- ZnTa2O6 (Pbcn), O vacancy, site 8d at 0.22 0.46 0.57: DD-RSH-CAM (remark: further charges may be stable) transition level above valence band (+2/0) 4.36 eV, transition level below conduction band (+2/0) 1.40 eV
- hafnon (HfSiO4), oxygen–silicon divacancy: PBE0 (remark: the host may rearrange around v_O–v_Si(-4); v_O–v_Si(-4) may not be converged; v_O–v_Si can rearrange into a lower defect) transition level above valence band (-3/-4) 7.28 eV